Computed values

4H-SiC, uniaxially strained by +1.6% along [11̄00] | Vashishta (force field) | lowest zone-centre optic mode frequency (negative when imaginary) 181.3 cm-1
BaSrSnTiO6 in Pmm2 | SevenNet-l3i5 (machine-learned potential) | lowest zone-centre optic mode frequency (negative when imaginary) 72.21 cm-1
NbPt₂Ti₃ in Pmc2₁ | PET-OMat-S (machine-learned potential) | lowest zone-centre optic mode frequency (negative when imaginary) 51.98 cm-1
TaP in P6̄m2, in the MoP lattice | vdW-DF-C09 | lowest zone-centre optic mode frequency (negative when imaginary) 416.7 cm-1